Formula & Space group & Case & Functional & Result \\
\hline
zinc-blende GaSb & F-43m, no. 216 & S$_{Sb}$, q = +1, point group T$_d$ & PBEsol at r²SCAN's lattice & average S–Ga bond length (4 bonds of the defect S, 64-site supercell, single k-point) 2.549 angstrom \\
α-GaN & - & S$_{N}$, +1 charge state, C_3v configuration & DFT-r2SCAN & ⟨d(S–Ga)⟩ over 4 Ga neighbors of the defect S 2.250 angstrom; total spin magnetic moment 0 Bohr magnetons \\